Within r2SCAN, the (001) surface of MgTa2N4 in Cmcm (ending in half a plane of MgN over N) is found to have a surface energy per unit area of 1.5 J/m^2. a GaHo3O6(100) slab in Cmc2_1 (outermost layer a half-occupied layer of O, subsurface Ho, a half-occupied layer of O and HoGaO2) was studied in r2SCAN, where its surface energy per unit area equals 1.7 J/m^2. a Ba5O15Ta4(0001) slab in P-3m1 (outermost layer Ba, subsurface 3 O) was studied in r2SCAN, where its surface energy per unit area equals 0.7 J/m^2. a C16H36Ag2N4O5(001) slab in C2 (outermost layer H, subsurface H, CH, CH (out of CH2) and H) was studied in r2SCAN+rVV10, where its surface energy per unit area equals 0.1 J/m^2. Within r2SCAN, the (010) surface of HfTi5C5 in C2/m (ending in HfTi5C5 over HfTi5C5) is found to have a surface energy per unit area of 1.7 J/m^2. Within r2SCAN, a Ni2P2Sr(103) slab in I4/mmm (outermost layer Ni, subsurface P) is found to have a surface energy per unit area of 0.8 J/m^2. Within r2SCAN, a LaPd4Sb(110) slab in Cmmm (outermost layer a half-occupied layer of PdSb, subsurface Pd) is found to have a surface energy per unit area of 1.3 J/m^2. Within r2SCAN+rVV10, a B1 yttrium monotelluride(111) slab (outermost layer a half-occupied layer of Te, subsurface Y) is found to have a surface energy per unit area of 1.0 J/m^2. Measurements on ZrO2 (monoclinic, P21/c) find a mean surface energy of 1.9 J/m² (surface enthalpy, derived from experimental data). Within r2SCAN, the (11-1) surface of monoclinic ZrO2 in P21/c (ending in O over O and O) is found to have a surface energy per unit area of 1.2 J/m^2. Within r2SCAN, a BaO3Sn2(111) slab in C2/c (outermost layer Sn, subsurface Ba) is found to have a surface energy per unit area of 0.3 J/m^2. The (001) facet of yttrium chromite (YCrO3) in Pnma (outermost layer O, subsurface 2 O and Y) was studied in r2SCAN+U, where its surface energy per unit area equals 1.9 J/m^2. The (010) facet of rubidium niobate (RbNbO3) in P-1 (outermost layer a half-occupied layer of Rb, subsurface O) was studied in r2SCAN, where its surface energy per unit area equals 0.3 J/m^2. Within r2SCAN, an As4GeZn2(100) slab in Pnma (outermost layer As, subsurface Zn2GeAs) is found to have a surface energy per unit area of 0.6 J/m^2. Within r2SCAN+rVV10, the (010) surface of Ba8PdO2 in C2/m (ending in 2 Ba over Ba4PdO2) is found to have a surface energy per unit area of 0.3 J/m^2. The (110) surface of Sr2CoSi2O7 in P-421m (ending in half a plane of Co over 2 O) was studied in r2SCAN+U, where its surface energy per unit area equals 1.2 J/m^2. Within r2SCAN, the (101) facet of lithium cuprate (Li2CuO2) in Immm (outermost layer a half-occupied layer of Cu, subsurface Li) is found to have a surface energy per unit area of 1.1 J/m^2. Within r2SCAN, a beta-tellurium trioxide(11-20) slab (outermost layer 2 O, subsurface O) is found to have a surface energy per unit area of 1.4 J/m^2. an Al4Ge2La2Ni(103) slab in I4/mmm (outermost layer La, subsurface Al) was studied in r2SCAN, where its surface energy per unit area equals 1.3 J/m^2. Within r2SCAN, the (100) surface of NiSb2 in Pnnm (ending in half a plane of Ni over Sb) is found to have a surface energy per unit area of 0.8 J/m^2. Within r2SCAN, the (10-11) facet of lithium closo-decaborate (Li2B10H10) in P6_422 (outermost layer H (out of BH4), subsurface a half-occupied layer of H, B, LiH, BH3 (out of BH4) and B) is found to have a surface energy per unit area of 0.1 J/m^2. Within r2SCAN, the (110) surface of La4As2O3S6 in Iba2 (ending in S over As and S) is found to have a surface energy per unit area of 0.5 J/m^2. a Cu3Sr2(010) slab in Cmcm (outermost layer Sr, subsurface Cu) was studied in r2SCAN, where its surface energy per unit area equals 0.3 J/m^2. Within r2SCAN+rVV10, the (010) facet of vanadium oxytrifluoride (VOF3) in P2_1/c (outermost layer O, subsurface F and F) is found to have a surface energy per unit area of 0.2 J/m^2. Within r2SCAN, a Mg3PtY3Zn2(10-10) slab in P-62m (outermost layer Y, subsurface Zn) is found to have a surface energy per unit area of 1.2 J/m^2. a CuAu-type As2GaIn(001) slab (outermost layer a half-occupied layer of In, subsurface As) was studied in r2SCAN+rVV10, where its surface energy per unit area equals 1.0 J/m^2. an AsPdSr(10-12) slab in P6_3/mmc (outermost layer PdAs, subsurface 2 Sr) was studied in r2SCAN, where its surface energy per unit area equals 0.8 J/m^2. The (10-10) surface of Y9Al3O2 in P-3m1 (ending in half a plane of Y over YAlO, 2 Y and YAl) was studied in r2SCAN, where its surface energy per unit area equals 1.1 J/m^2. In the lab, Y2O3 (cubic, Ia-3) shows a mean surface energy of 1.66 J/m² (surface enthalpy). The (100) surface of Gd2S3-type Y2O3 in Pnma (ending in O over 2 O) was studied in r2SCAN, where its surface energy per unit area equals 0.9 J/m^2. a Ca12InZn5(011) slab in Immm (outermost layer a half-occupied layer of In, subsurface Ca) was studied in r2SCAN, where its surface energy per unit area equals 0.7 J/m^2. Within r2SCAN, a Rh3W(0001) slab in P6_3/mmc (outermost layer Rh3W, subsurface Rh3W) is found to have a surface energy per unit area of 2.6 J/m^2. Within r2SCAN, a BNbNi(110) slab in Cmcm (outermost layer Nb, subsurface Ni) is found to have a surface energy per unit area of 3.6 J/m^2. Within r2SCAN, the (010) surface of Mg2WO5 in Cmcm (ending in 2 O over 2 Mg) is found to have a surface energy per unit area of 0.8 J/m^2.